Calculated properties

Compound & Space group & Method & Shortest interatomic distance [angstrom] \\
\hline
ordered PbS₀.₇₅Se₀.₂₅ & P2₁/m & hybrid DFT (HSE06) & 2.957 \\